First-principles data

compound, space group, case, functional, remark, result
MnCl2(10-14), -, "reaction Mn(CH3)2* → Mn vacancy + Mn(CH3)2(g) at a top Mn atom (originally bonded to 5 Cl), 1.58 nm² cell", RPBE//r²SCAN+rVV10, not checked against measurements; a state may be metastable, etch product desorption energy 0.22 eV
amorphous InGaZnO4 generated with a cooling rate of 270 K/ps, -, "O atom (bonded to 1 In, 2 Ga and 1 Zn; 3.15 Å from the defect) at interstitial H (charge -1; as H on metal; nearest metals Ga at 1.6 Å, Zn at 2.5 Å, Zn at 2.8 Å, Ga at 3.1 Å and Ga at 3.2 Å)", r²SCAN, "such values missed their lab check; a learned potential made the glass; usually not the lowest form at this charge; the sign means little, as η is near 1", C_Q(¹⁷O) -1.07 MHz; quadrupole asymmetry parameter η 0.92
COH* on Ni/Si-terminated NiSi(111), -, -, r²SCAN+rVV10//rev-vdW-DF2, the same calculation in rev-vdW-DF2 missed its lab check, E_f [CH4(g)/H2O(g)/H2(g) reference] 2.16 eV
cyclo[C(CH2CH3)CH2CH2CH2CH2]/CoSi2(111) adsorption system (Si-terminated surface), -, -, rev-vdW-DF2, this method missed its lab check, formation energy relative to CH4(g) and H2(g) 4.49 eV
amorphous HfO2 with 6.7 OH/nm², -, "inhibitor layer of ethanol (bound by EtOH + OH* → C2H5O* + H2O), cell footprint 1.19 nm²", optB88-vdW//r²SCAN+rVV10, r2SCAN+rVV10 missed its lab check on layers' densities and losses; one patch of a glass that a learned potential made, reaction energy per additional molecule on increasing the coverage from 5 to 5.9 nm⁻² -0.02 eV; reaction energy per additional molecule on increasing the coverage from 5.9 to 6.7 nm⁻² 0.91 eV
amorphous Al2O3 with 7.2 OH/nm², -, "reaction O-H* + Ru(EtCp)2 → O-Ru(EtCp)* + EtCpH (Ru(EtCp)2 = bis(ethylcyclopentadienyl)ruthenium), 1.11 nm² slab cell, gas phase at 10 Pa", transition-state theory on rev-vdW-DF2//r²SCAN+rVV10, this method missed its lab check on sticking probabilities; includes a surface proton's move; one patch of a glass that a learned potential made; the slab has a lower form, "Arrhenius activation energy of the reaction from the adsorbed state at 250 °C 1.88 eV; log10 k_fwd (k_fwd in s⁻¹, adsorbed reactant) at 250 °C -6.7"
gas-phase dissociative electron attachment e⁻ + TiCpH3 → TiH3⁻ + Cp, -, -, CCSD(T)//ωB97X-D3(BJ), not checked against measurements; some of this molecule's thresholds have a large triples correction, thermochemical threshold E_th(0 K) 3.16 eV
"SiH2Cl2(a) → SiHCl2(a) + H(a) on the Si-terminated (111) face of TiSi2, Strukturbericht C54", -, -, harmonic transition-state theory on rev-vdW-DF2, "this method missed its lab check on barriers; no saddle, as the path falls straight to the products", base-10 logarithm of the forward reaction rate constant in s⁻¹ at 200 °C 12.7; base-10 logarithm of the forward reaction rate constant in s⁻¹ at 300 °C 12.7; base-10 logarithm of the forward reaction rate constant in s⁻¹ at 400 °C 12.6; log10 of the backward rate constant in site⁻¹ s⁻¹ at 300 °C and unit coverages 8.4; reactive sticking coefficient at 300 °C (log10) -0.1
Ru_2 cluster supported on a WS2 monolayer, -, "lowest-energy structure found, unreacted with the surface", GGA-PBEsol, the same calculation in r2SCAN+rVV10 missed its lab check; rests on an intact structure that is metastable against reacting with the surface; a cluster changed between flat and heaped in this method, "island binding energy per atom with respect to well-separated adatoms (> 0 if bound) 0.61 eV; energy to remove one atom from the cluster as an isolated adatom 1.22 eV; ΔE per atom relative to bulk metal 3.70 eV; average binding energy per atom of the supported cluster, free-atom reference (positive = bound) 4.07 eV"
the reaction Ru(CH3C(O)CHC(CH2)O)(acac)(CO)2* → Ru(acac)(CO)2* + CH3C(O)CHC(CH2)O* on Ru(0001), -, acac: acetylacetonate, harmonic transition-state theory on rev-vdW-DF2, "this method missed its lab check on barriers; no saddle, as the path falls straight to the products", base-10 logarithm of the forward reaction rate constant in s⁻¹ at 200 °C 7.9; base-10 logarithm of the forward reaction rate constant in s⁻¹ at 300 °C 8.6; base-10 logarithm of the forward reaction rate constant in s⁻¹ at 400 °C 9.1; log10 of the backward rate constant in site⁻¹ s⁻¹ at 300 °C and unit coverages 4.0
Sc(MeCp)2 adsorbed on Al/Sc-terminated Al3Sc(111), -, -, rev-vdW-DF2, -, nearest-neighbour Sc_ads–Al_surf distance 2.85 Å; nearest-neighbour distance from adsorbate Sc to surface Sc 3.65 Å; nearest-neighbour C_ads–Sc_surf distance 2.51 Å; longest C–C bond in the adsorbed species 1.50 Å; maximum Sc–C bond distance in the adsorbate 2.70 Å
bare Cu(111), -, "trichloro(cyclopentadienyl)hafnium adsorbed on a full inhibitor layer of aniline (bound by aniline → C6H6N* + ½ H2; 5.4 per nm²), less one molecule per cell,, 1.48 nm² cell", optB88-vdW//r²SCAN+rVV10, not checked against measurements, "adsorption energy for molecular (undissociated) adsorption, negative if favourable -0.73 eV"
Mg3Pd, P63/mmc, r2SCAN structure, LAK + Boltzmann transport with a constant mean free path, the same calculation in r2SCAN missed its lab check; a component's sign depends on the scattering that is assumed, "low-field ordinary Hall constant at 295 K for a field applied along the a direction (positive if hole-like) -0.085 ×10⁻¹⁰ m³/C; normal Hall coefficient at 295 K in a weak magnetic field parallel to c (negative for n-type conduction) 0.580 ×10⁻¹⁰ m³/C; low-field ordinary Hall constant at 295 K, averaged over field directions (positive if hole-like) 0.137 ×10⁻¹⁰ m³/C"
germanium (Ge), -, "substitutional N (N_Ge), net spin moment: 0 μB for charge +1, 1 μB for charge 0", HISS, such values missed their lab check, "0 K emission peak width (FWHM) for capture of a CBM electron by the +1 charge state 0.06 eV; spectral width of the emission at T = 0 K (h⁺ capture, initial q = 0) 0.06 eV"
Si(100)(2×1)-H (one H atop each dimer atom) with 3.4 Cl per nm² substituted for H, -, "removal of one surface atom as SiCl2(g), simulation cell with a 1.18 nm² cross-section parallel to the surface", rev-vdW-DF2//r²SCAN+rVV10, not checked against measurements; an upper bound, "lowest-energy removal cost among the sites examined, any ligands taken off the surface 4.99 eV"
"polar orthorhombic (Pca21) Hf0.5Zr0.5O2 with La on 6.25% of the cation sites, Sc on 6.25% of the cation sites and compensating vacancies on 3.12% of the O sites", -, "stress-free, one quasi-random Hf14Zr14La2Sc2O62 cell", r²SCAN+rVV10, the polar phase is strongly distorted, average volume per cation 34.10 Å3; mean displacement of the anions along the polar axis from the cubic fluorite positions 0.198 Å
hydrogen-covered silicon (001) 2×1 surface, -, "reaction BH3(g) + H* → BH2* + H2(g) (exchange with a surface group; the two bonds swap partners) at a surface Ge atom next to Si, cell cross-section 2.36 nm² parallel to the surface", r²SCAN+rVV10, -, ZPE(separated products) − ZPE(separated reactants) -0.07 eV
amorphous SiO2 with 4.1 OH groups/nm², -, "O atom (in C2H7OSi; bonded to H and Si; accepting an H bond from O) of the adsorbed product of the step O-SiMe2(NMe2)* + H2O → O-SiMe2(OH)* + HNMe2 (earlier: SiMe2(NMe2)2 binds at O-H and loses NMe2 as HNMe2), 0.69 nm⁻² coverage", r²SCAN on r²SCAN+rVV10 geometries, "one small patch, and a learned potential made the glass; the surface is metastable, as it has a lower form; the product may have lower forms", "ground-state Bader charge of O -1.47 e; Bader charge on core-ionised O, counting the hole's positive charge -0.85 e; gain in QTAIM electron population of the adsorbate due to the core hole (exaggerates the charge transfer) 0.12"
electron-attachment-induced cleavage of vapor-phase NiOCl into neutral NiCl and the atomic oxygen anion, -, -, CCSD(T)//ωB97X-D3(BJ), not checked against measurements; some of this molecule's thresholds have a large triples correction, thermochemical threshold E_th(0 K) 2.43 eV
Ca2MgPt2, Immm, "(010) top surface, current along [100], single crystal with fully diffuse surfaces", r²SCAN + a Boltzmann size-effect model, not checked against measurements; its bulk resistivity comes from a calculation that missed its lab check, thin-film resistivity at 295 K and 5 nm thickness 20.8 μΩ cm; thin-film resistivity at 295 K and 10 nm thickness 14.6 μΩ cm; thin-film resistivity at 295 K and 20 nm thickness 11.3 μΩ cm
phosphosilicate glass with one P to eight Si (modelled as Si32P4O74), -, one CH4 molecule, transition-state theory on rev-vdW-DF2 on r²SCAN+rVV10 geometries, "not checked against measurements; the glass is a bond-switching model; uncertain by an order of magnitude or more; a real film may be far more permeable; in some cells the gas only turns or shifts at the saddle, or counted from a lower form of the glass, or one of the path's saddles is unconfirmed, so the barrier may be too low", "log10 permeability in mol/(m s Pa) at 25 °C (dilute-gas limit, median of 5 cells) -40.7; log10 permeability in mol/(m s Pa) at 200 °C (dilute-gas limit, median of 5 cells) -31.4; log10 permeability in mol/(m s Pa) at 400 °C (dilute-gas limit, median of 5 cells) -26.6; log10 permeability in mol/(m s Pa) at 900 °C (dilute-gas limit, median of 5 cells) -21.6"
wurtzite AlN with 18.8% Mg on the cation sublattice compensated by V_N on 6.25% of N sites, -, "zero external stress, random alloy modelled by one Al39Mg9N45 SQS", r²SCAN, -, longitudinal wave velocity along the c axis at constant electric displacement 9.75 km s⁻¹
"2L α-In2Se3 (AbBcA/BaCcB, tetrahedral sides outward)", -, "under -4% biaxial strain, stacking listed bottom to top, anions in uppercase", HSE06 on r²SCAN+rVV10 geometries, "not checked against measurements; a layer's own planes slip at some shifts, so it may keep its form only by symmetry", "valence band maximum at 0.17 of the way from Γ to M relative to the upper vacuum level -5.135 eV; proportion of the valence-band-edge state localised in layer 1 from the bottom 54 %; proportion of the valence-band-edge state localised in layer 2 from the bottom 46 %; CBM energy at the Γ point referenced to the top-surface vacuum level -3.753 eV; layer-resolved CBM weight (layer 1, numbered bottom to top) 49 %; layer-resolved CBM weight (layer 2, numbered bottom to top) 51 %"
Ru2MgSc3, "P4/mmm, tetragonal", -, r²SCAN + Boltzmann transport, this method missed its lab check, a-axis phonon-limited resistivity at 295 K 12.6 μΩ cm; phonon-limited electrical resistivity along c at 295 K 10.3 μΩ cm; direction-averaged phonon-limited resistivity at 295 K 11.7 μΩ cm
intermediate in the aqueous cleavage of the B-F bond of [B(OH)F2-F]⁻ by water, -, "3 further explicit waters, in pure water, dissociative path; at this point: with the bond broken and nothing in its place", ωB97M-V/SMD//B3LYP-D4, -, central B atomic charge (IAO) 1.14 e; leaving F atom charge (IAO) -0.67 e
single Ru adatom on the W(110) surface whose outermost layer is one-quarter Si, -, -, transition-state theory on PBEsol with r²SCAN+rVV10's prefactor, "not checked against measurements; the added element's arrangement is assumed; the prefactor is assumed, and may be tenfold off", per-path rate constant for adatom exchange with a surface atom at 25 °C 2300 s⁻¹; per-path rate constant for adatom exchange with a surface atom at 100 °C 160000 s⁻¹; per-path rate constant for adatom exchange with a surface atom at 250 °C 1.9e+07 s⁻¹; per-path rate constant for adatom exchange with a surface atom at 400 °C 2.8e+08 s⁻¹
gas-phase oxidative addition Ir(acac)(cod) + HI → IrH(acac)(cod)I, -, "acac: acetylacetonate, cod: 1,5-cyclooctadiene", PW6B95-D3(BJ)//ωB97X-D3(BJ), the same calculation in ωB97M-V missed its lab check on activation energies, activation enthalpy ΔH‡ at 298 K for the singlet pathway from isolated reactants -19.0 kJ/mol
In-substituted polar orthorhombic ZrO2 with In on 6.25% of cation sites and 1.56% of the O sites vacant to compensate it, -, "single-domain (111) epitaxial film at 0% in-plane biaxial strain, single Zr30In2O63 SQS, 1 ∥ long axis, 3 ∥ polarization defined relative to the fluorite phase", DFT-LDA, not checked against measurements, piezoelectric tensor element e33 -1.53 C m⁻²; piezoelectric tensor element e31 -1.02 C m⁻²; piezoelectric tensor element e32 -1.48 C m⁻²; piezoelectric tensor element e15 -0.09 C m⁻²; piezoelectric tensor element e24 0.74 C m⁻²
β-silicon nitride, -, Bi dopant on a Si site (Bi_Si), HSE, "spin-orbit coupling matters here, and is left out; the host's gap may be too narrow; this method missed its lab check", transition level ε(+1/-1) measured from the VBM 1.99 eV; transition level ε(+1/-1) measured down from the CBM 3.78 eV
gas-phase reaction MoOCl4 + CH3OH → MoO(CH3O)Cl3 + HCl, -, -, transition-state theory with Eckart tunneling on PW6B95-D3(BJ)//ωB97X-D3(BJ), the same calculation in ωB97M-V missed its lab check on rates, common logarithm of the high-pressure limiting rate coefficient in cm³ molecule⁻¹ s⁻¹ at 100 °C -15.5; common logarithm of the high-pressure limiting rate coefficient in cm³ molecule⁻¹ s⁻¹ at 200 °C -15.3; common logarithm of the high-pressure limiting rate coefficient in cm³ molecule⁻¹ s⁻¹ at 300 °C -15.0; common logarithm of the high-pressure limiting rate coefficient in cm³ molecule⁻¹ s⁻¹ at 400 °C -14.8
the reaction Ti(CH3CH(CH2)CH3)F3* → TiF3* + CH3CH(CH2)CH3* on Al-terminated γ-TiAl(110), -, -, harmonic transition-state theory on r²SCAN+rVV10//rev-vdW-DF2, the same calculation in rev-vdW-DF2 missed its lab check on barriers; the energy of spin polarization is rev-vdW-DF2's; the slab's lower magnetic state isn't used, log10 of the backward rate constant in site⁻¹ s⁻¹ at 300 °C and unit coverages 10.6
Ti-site Re in free-standing TiS3 single layer, -, -, rev-vdW-DF2, "a shallow level, mostly set by the cell's size; depends on the cell's size; such values missed their lab check", transition level ε(+1/0) measured from the VBM 0.07 eV; donor ionization energy (+1/0) 0.23 eV; charge-state transition energy E(+1/0) on the absolute vacuum scale -5.51 eV